Simulation summary

- Pd in place of one Ir atom 0.3 Å below the Al/Ir-terminated IrAl(110) surface: rev-vdW-DF2 h_Pd above the clean-surface top atomic plane -0.19 Å, off-centre displacement of the palladium atom 0.06 Å, d$_{min}$(Pd–Al) 2.55 Å, d$_{min}$(Pd–Ir) 2.97 Å, Bader effective charge of Pd -1.27 e, largest host-lattice atomic displacement u$_{max}$ 0.05 Å